Computed values

r2SCAN meta-GGA run on InAl3Rh2Ir2Fe4Hf4 [Fmm2, No. 42] finished: E_f = -0.6 eV per atom
r²SCAN+D4 run on RaSb2O6 [P-31m, No. 162] finished: average volume per atom = 16 Å3/atom
SG4 run on Hg3CdS2Te2 [R3m, No. 160], neutral vacant Cd site, 32-atom supercell, elemental reference states (remark: doubtful) finished: ΔE_f = 1.5 eV
GGA-PBEsol run on NiPtO2 [R-3m, No. 166], (11-20) slab, film thickness 8.5 Å (remark: not the ground state) finished: workfunction = 4.8 eV
AM05 run on AlTa5Si2 [I4/mcm, No. 140] finished: electronic DOS in a window of about ±0.4 eV centered on the Fermi energy = 0.294 states/eV per atom
WC run on Ag3LiCl4 [I-42m, No. 121], (100) slab, film thickness 11.6 Å finished: electron affinity (EA) = 5.1 eV
HSE06 hybrid DFT run on Sn8Pb2Se5Te5 [P1, No. 1], neutral vacant Pb site (next to 6 Se), 40-atom host supercell finished: calculated maximum gap around the Fermi energy = 0.365 eV, calculated E_gap (HOMO-LUMO) = 0.000 eV
HSE06 hybrid DFT run on PdHg [P213], (001) surface, 13.0 Å film finished: workfunction = 4.4 eV